{"compound": "amorphous In-Ga-Zn oxide (In:Ga:Zn = 5:1:6)", "system": "Zn atom (bonded to 4 O at 1.90 to 2.06 Å) (the lower in coupling of 2 such), defect-free, quenched sample 2", "method": "HSE06 on r2SCAN geometries", "remark": "such values missed their lab check; a learned potential made the glass", "⁶⁷Zn quadrupolar coupling constant C_Q [MHz]": -14.7}
{"compound": "Σ13 (510)[001] symmetric tilt grain boundary in C11b MoSi2", "method": "LAK + Landauer transport", "remark": "the same calculation in r2SCAN missed its lab check on pure metals' clean boundaries; sensitive to the cell, as the crystal has few channels", "area-specific resistance [fΩ m²]": 10.9, "mean probability of electron backscattering at the interface [%]": 52.3, "ballistic Landauer conductance per unit area [×10¹⁵ S/m²]": 0.04808}